DFT results

formula & space group & system & functional & remark & result \\
\hline
MoNb & Pm-3m, No. 221 & (110) surface, film thickness 11.3 Å & LDA & - & DOS near E_F (about ±0.2 eV) 0.853 states/eV per atom \\
Rb3KNa2Bi2 & P3m1 & Te substituting for Bi (site 1 of 2), 1 in 8 & SevenNet-l3i5 (machine-learned potential) & - & energy of substitution -1.4 eV \\
Mo3Te2Se4 & Cm, No. 8 & - & rev-vdW-DF2 & doubtful & electron effective mass 0.57 mₑ \\
Cd3Mg2Se3Te2 & R3m, No. 160 & - & HSE06 & - & heat of formation -0.9 eV/atom \\
HgZnSSe & Cc, No. 9 & - & PBEsol & doubtful: the gap is so narrow that the bands may be inverted & directionally averaged hole effective mass (harmonic mean) 0.075 mₑ \\
Al4PN3 & Pm-3m, No. 221 & - & HSE06 & doubtful: it includes the strain energy of another functional's geometry & formation energy referenced to the Fm-3m phases of AlN and AlP 593.3 meV atom⁻¹ \\
half-Heusler MnNiSb & - & copper-for-nickel substitution (Cu_Ni), substitution level 1/8 & PBEsol & - & energy of substitution 0.9 eV \\
AlGaP2 & P2/m, No. 10 & (001) surface, film thickness 6.5 Å & LDA & doubtful: it includes the strain energy of another functional's geometry & γ_surf 1.1 J/m2 \\
NaCrSe2 & P-3m1 & neutral Se vacancy, 36-atom cell & r²SCAN & - & average outward relaxation of the first-neighbor shell around the defect 0.117 Å; max. displacement of host atoms 0.124 Å \\
AuAgC2N2S2 & Cc, No. 9 & - & AM05 & doubtful: it includes the strain energy of another functional's geometry & formation energy referenced to the C2/c phases of AgCNS and AuCNS 0.602 meV atom⁻¹ \\
Au6In3Sb2 & P21/c & - & PET-OMat-S (machine-learned potential) & - & B_0 67 GPa \\
VTa4Ge3 & I4/mcm, No. 140 & (101) surface, film thickness 11.1 Å & vdW-DF3-opt1 & - & DOS near E_F (about ±0.2 eV) 0.568 states/eV per atom \\
AlTi4C3 & P6_3/mmc, No. 194 & boron-for-carbon substitution (B_C) (site 1 of 2), B doping level: 16.7% & r²SCAN & - & DOS near E_F (about ±0.4 eV) 0.359 states/eV per atom \\
In2PAs & Pca2_1, No. 29 & (100) surface, film thickness 7.3 Å & r2SCAN+SOC & doubtful: it includes the strain energy of another functional's geometry & γ_surf 0.3 J/m2 \\
AuRbF6 & R-3, No. 148 & neutral native fluorine interstitial (F_i), vs. pure elements, 24 atoms/cell & PBEsol & - & defect formation energy 1.0 eV \\
AlCu2Pt & I-4m2, No. 119 & - & EAM (force field) & - & volume 13 A^3/atom \\
GaAl2P2As & I-4m2 & Pb substituting for Al, 10% Pb & r2SCAN+rVV10 & - & calculated largest gap near E_F 1.138 eV; calculated E_gap (HOMO-LUMO) 0.219 eV \\
Zn2SiGeAs4 & Ama2, No. 40 & - & PBEsol & - & DOS near E_F (about ±0.4 eV) 0.123 states/eV per atom; formation energy referenced to the Ama2 phases of ZnGeAs2 and ZnSiAs2 -7.177 meV atom⁻¹ \\
Mo2S2SeTe & C2/m, No. 12 & 2D sheet, thickness 1 layer & HSE06+BSE & - & E_B of the lowest-lying direct exciton 0.498 eV; energy of the first bright exciton 1.529 eV \\
Ba2CN2Br2 & C2/m & (010) surface, 4.6 Å film & r²SCAN & - & valence band maximum below the vacuum level 5.1 eV \\
AlCoMn2 & F-43m, No. 216 & silicon-for-aluminum substitution (Si_Al), substitution level 1/8 & r²SCAN & - & net spin magnetisation per cell 65 μB; highest spin moment of any atom 3.702 μB \\
AlV8 & I4/mmm, No. 139 & (110) surface, film thickness 12.6 Å & r²SCAN & - & workfunction 4.8 eV \\
CrMo8 & I4/mmm, No. 139 & (100) surface, film thickness 9.3 Å & HSE06 & - & calculated bandgap energy 0.0 eV \\
GaSc2YN & P4/mmm, No. 123 & neutral oxygen interstitial defect (O_i), vs. pure elements, 30 atoms/cell & r²SCAN & - & defect formation energy -4.4 eV \\
PbPd2Sc & Fm-3m, No. 225 & - & r²SCAN & - & DOS near E_F (about ±0.4 eV) 0.462 states/eV per atom \\
ZnMg2BN3 & P6_3/mmc, No. 194 & arsenic-for-nitrogen substitution (As_N) (5-fold site), As doping level: 4.17% & r²SCAN & - & unit-cell parameter a 3.486 Å; c-axis lattice parameter 16.72 Å; average distance from the dopant site to its 5 nearest neighbors 2.344 Å; lattice volume change on a per-atom basis 3.948 % \\
GaInP2 & Cm, No. 8 & (010) surface, film thickness 10.0 Å & PBEsol & - & valence band maximum below the vacuum level 5.2 eV \\
AgPd2W & P4/mmm, No. 123 & gold-for-silver substitution (Au_Ag), Au doping level: 12.5% & r²SCAN & - & DOS near E_F (about ±0.4 eV) 0.523 states/eV per atom \\
Cu4Y & Fmmm, No. 69 & scandium-for-yttrium substitution (Sc_Y), substitution level 1/6 & HSE06 & - & DOS near E_F (about ±0.4 eV) 0.375 states/eV per atom \\
BiCaBaBr & R-3m, No. 166 & neutral calcium-on-bismuth antisite (Ca_Bi), 32-atom supercell & r2SCAN+D3(BJ)-ATM & - & net spin magnetisation per cell 1 μB; highest spin moment of any atom 0.235 μB \\
Fe7Ir & I4/mmm & neutral Ir vacancy, 32-atom cell & vdW-DF-cx & - & DOS near E_F (about ±0.4 eV) 0.944 states/eV per atom; DOS spin polarization near E_F 2.57 %; net spin magnetisation per cell 71.89 μB; highest spin moment of any atom 2.610 μB \\
LaTiAlGe2 & I-4m2 & neutral Ti vacancy, 25-atom cell & r²SCAN & - & average outward relaxation of the first-neighbor shell around the defect -0.053 Å; max. displacement of host atoms 0.067 Å \\